Computed values

| Formula | System | Functional | Remark | Energy referenced to hydrogen adsorbed on the surface [eV] |
|---|---|---|---|---|
| subsurface interstitial H under the Si-terminated tetragonal MoSi2(112) surface | the most weakly bound atom of an adsorbed layer of 9.7 H atoms/nm² (8 per cell), with the others left on the surface, most stable site 2.15 to 4.3 Å deep | BEEF-vdW on rescaled rev-vdW-DF2 geometries | the same calculation in rev-vdW-DF2 missed its lab check on pure metals | 1.23 |
| interstitial H in the subsurface of Al/Sc-terminated Al3Sc(111) | H adlayer at 10.3 at./nm² (9 at./cell), most weakly held atom buried at its energetically preferred site no more than 2.15 Å down, rest of the layer still on the surface | rev-vdW-DF2 | this method missed its lab check on pure metals | 0.18 |
| interstitial H in the subsurface of Co/Si-terminated CoSi(100) | areal hydrogen concentration 1.3 nm⁻², lowest-energy configuration with the atom 2.15–4.3 Å below the surface | BEEF-vdW on rescaled rev-vdW-DF2 geometries | the same calculation in rev-vdW-DF2 missed its lab check on pure metals | 1.06 |
| interstitial H in the subsurface of Al-terminated Al3Ta(110) | H adlayer at 10.0 at./nm² (7 at./cell), most weakly held atom buried at its energetically preferred site no more than 2.15 Å down, rest of the layer still on the surface | r2SCAN+rVV10 on rescaled rev-vdW-DF2 geometries | the same calculation in rev-vdW-DF2 missed its lab check on pure metals | 0.76 |
| interstitial H in the subsurface of Al-terminated RuAl(100) | H adlayer at 9.8 at./nm² (7 at./cell), most weakly held atom buried at its energetically preferred site no more than 2.15 Å down, rest of the layer still on the surface | RPBE on rescaled rev-vdW-DF2 geometries | the same calculation in rev-vdW-DF2 missed its lab check on pure metals | 0.82 |
| interstitial hydrogen just below the iridium (100) surface | areal hydrogen concentration 1.7 nm⁻², lowest-energy configuration with the atom 2.15–4.3 Å below the surface | r2SCAN+rVV10 on rescaled rev-vdW-DF2 geometries | the same calculation in rev-vdW-DF2 missed its lab check on pure metals; the real surface reconstructs, unlike this one; reference state: not fully relaxed | 1.71 |
| interstitial hydrogen just below the platinum (111) surface | H adlayer at 14.8 at./nm² (7 at./cell), most weakly held atom buried at its energetically preferred site no more than 2.15 Å down, rest of the layer still on the surface | r2SCAN+rVV10 on rescaled rev-vdW-DF2 geometries | the same calculation in rev-vdW-DF2 missed its lab check on pure metals | 0.68 |
| interstitial H in the subsurface of Al/Ir-terminated IrAl(110) | 5 H adatoms per cell (9.8 nm⁻²), the most weakly bound one moved to its preferred site between 2.15 and 4.3 Å deep while the rest remain adsorbed | BEEF-vdW on rescaled rev-vdW-DF2 geometries | the same calculation in rev-vdW-DF2 missed its lab check on pure metals | 1.76 |
| subsurface interstitial H under the Mo(110) surface | the most weakly bound atom of an adsorbed layer of 14.3 H atoms/nm² (8 per cell), with the others left on the surface, most stable site 2.15 to 4.3 Å deep | r2SCAN+rVV10 on rescaled rev-vdW-DF2 geometries | the same calculation in rev-vdW-DF2 missed its lab check on pure metals | 1.27 |
| interstitial H in the subsurface of Si-terminated PtSi(011) | axes b < a < c, 1.3 H atoms/nm², most stable site up to 2.37 Å deep | BEEF-vdW on rescaled rev-vdW-DF2 geometries | the same calculation in rev-vdW-DF2 missed its lab check on pure metals; a host atom moved far off its site; reference state: run without spin, though it may be magnetic | 1.65 |
| subsurface interstitial H under the W(110) surface | the most weakly bound atom of an adsorbed layer of 15.8 H atoms/nm² (9 per cell), with the others left on the surface, most stable site up to 2.15 Å deep | r2SCAN+rVV10 on rescaled rev-vdW-DF2 geometries | the same calculation in rev-vdW-DF2 missed its lab check on pure metals; metastable, as a structure with another adatom moved lies lower | 1.22 |
| interstitial H in the subsurface of Si-terminated CoSi2(111) | H adlayer at 10.1 at./nm² (5 at./cell), most weakly held atom buried at its energetically preferred site no more than 2.58 Å down, rest of the layer still on the surface | r2SCAN+rVV10 on rescaled rev-vdW-DF2 geometries | the same calculation in rev-vdW-DF2 missed its lab check on pure metals; the thin clean slab is slightly more stable with its upper planes slid | 1.35 |
| Si-terminated C54-TiSi2(111) with subsurface interstitial H | axes a < b < c, the most weakly bound atom of an adsorbed layer of 10.3 H atoms/nm² (7 per cell), with the others left on the surface, most stable site 2.15 to 4.3 Å deep | BEEF-vdW on rescaled rev-vdW-DF2 geometries | the same calculation in rev-vdW-DF2 missed its lab check on pure metals; the clean surface is partly reconstructed; the layer reconstructs the surface, and other reconstructions may be lower | 0.64 |
| subsurface interstitial H under the Ru/Si-terminated CsCl-type RuSi(110) surface | H adlayer at 9.6 at./nm² (7 at./cell), most weakly held atom buried at its energetically preferred site no more than 2.15 Å down, rest of the layer still on the surface | rev-vdW-DF2 | this method missed its lab check on pure metals | 1.29 |
| interstitial hydrogen just below the ruthenium (0001) surface | H adlayer at 10.5 at./nm² (6 at./cell), most weakly held atom buried at its energetically preferred site no more than 2.15 Å down, rest of the layer still on the surface | rev-vdW-DF2 | this method missed its lab check on pure metals; reference state: metastable, as a structure with another adatom moved lies lower | 0.88 |
| subsurface interstitial H under the Ni-terminated δ-Ni2Si(100) surface | axes b < a < c, 1.9 H atoms/nm², most stable site up to 2.15 Å deep | RPBE on rescaled rev-vdW-DF2 geometries | the same calculation in rev-vdW-DF2 missed its lab check on pure metals | 0.87 |